We ran r2SCAN meta-GGA on carbon in an interstitial position in hexagonal HfB2 (space group P6/mmm) (most favorable C site, 2-fold coordinated by B, μ_C = μ(diamond)) (remark: not checked against measurements) and found that its solution energy without ZPE correction is 5.28 eV. We ran RPBE on r2SCAN geometries on antimony in an interstitial position in hexagonal TaB2 (space group P6/mmm) (remark: not checked against measurements) and found that its solution energy of Sb relative to bulk Sb is 13.65 eV. We ran r2SCAN meta-GGA on an antimony-on-titanium substitution in tetragonal TiAlN2 (space group I41/amd) (chemically ordered alloy) (remark: not checked against measurements) and found that its solution energy of Sb relative to bulk Sb and bulk Ti is 8.45 eV. When an extra Ir atom in amorphous La2Hf2O7 (charge 0, mean over cells' lowest sites) is calculated with PBEsol on r2SCAN geometries (remark: not checked against measurements; a learned potential made the glass), the solution energy relative to bulk Ir is 3.36 eV and the formation energy with μ_Ir set to the energy of an isolated Ir atom is -5.02 eV. When an yttrium-on-molybdenum substitution in cubic Mo3Al (space group Pm-3n) (chemical potentials bounded by the elemental phases or spontaneous vacancy formation, competing compounds not considered) is calculated with PBEsol on r2SCAN geometries (remark: not checked against measurements), the heat of solution of bulk yttrium at the Mo-rich limit is 1.98 eV and the heat of solution of bulk yttrium at the Al-rich limit is 1.66 eV. We ran r2SCAN meta-GGA on an interstitial Fe atom in amorphous hydrogenated silicon nitride, a-SiN:H, containing 20 at.% H (charge state +3, E_F at midgap, averaged over the lowest-energy site of each cell) (remark: not checked against measurements; the glass is a bond-switching model; the guest binds to a flaw of the glass in some cells) and found that its solution energy relative to bulk Fe is 5.78 eV and its formation energy with μ_Fe set to the energy of an isolated Fe atom is 1.15 eV. When argon in an interstitial position in tetragonal TiAl (space group P4/mmm) (favoured position for Ar, neighbours 1 Al and 4 Ti, strong Al relaxation off the ideal lattice, isolated Ar atom as reference) is calculated with PBEsol on rescaled r2SCAN geometries (remark: not checked against measurements; run without spin, though r2SCAN would give the crystal moments), the solution energy without ZPE correction is 7.72 eV and the E_sol incl. r2SCAN ZPE is 7.77 eV. We ran r2SCAN on r2SCAN+rVV10 geometries on one He atom in amorphous SnO2 (at one cell's lowest site, centred 1.9 Å from the nearest atom of the undisturbed glass, closest contact He to O 2.27 Å) (remark: not checked against measurements; a learned potential made the glass) and found that its ΔE_sol (free gas → dissolved state, negative if exothermic) is 0.50 eV. We ran PBEsol on r2SCAN geometries on bismuth interstitial in amorphous Cu50Ta50 (relaxed from the largest voids, site-averaged) (remark: not checked against measurements; a learned potential made the glass) and found that its solution energy relative to bulk Bi is 1.64 eV. When boron in an interstitial position in tetragonal NbAl3 (space group I4/mmm) (energetically preferred site, surrounded by 4 Al and 2 Nb, B chemical potential from rhombohedral α-B) is calculated with PBEsol on rescaled r2SCAN geometries (remark: not checked against measurements), the solution energy without ZPE correction is 1.57 eV. We ran PBEsol on rescaled r2SCAN geometries on the V_C–H complex in hexagonal Ti3SiC2 (space group P63/mmc) (H coordination: 6 Ti, incl. E_f(V_C) vs. elemental C, H source: H2 gas) (remark: not checked against measurements) and found that its solution energy without ZPE correction is 1.37 eV and its E_sol incl. r2SCAN ZPE is 1.40 eV. When niobium in an interstitial position in hexagonal VN (space group P-6m2) is calculated with PBEsol on r2SCAN geometries (remark: not checked against measurements; it pushes an atom of V off its site), the solution energy of Nb relative to bulk Nb is 9.96 eV.